| Compound | Symmetry | Theory | Bulk modulus [GPa] |
|---|---|---|---|
| tetragonal In2BP3 | I-4m2 | PET-OMat-S (machine-learned potential) | 79 |